First-principles data

Crystal; Functional; Remark; Segregation energy referenced to the solute's lowest-energy site in bulk Cu (negative values favor segregation) [eV]
intergranular diffusion of In along the Σ5 (310)[001] symmetrical tilt boundary in fcc Cu; DFT-PBEsol; the same calculation in r2SCAN missed its lab check; -1.07